Task: estimate the r²SCAN result for Ni2BeSi in Fm-3m.
Answer: incompressibility 218 GPa

Q: What does PBEsol give for LuBeAlO4 in Pnma?
A: The incompressibility is 191 GPa.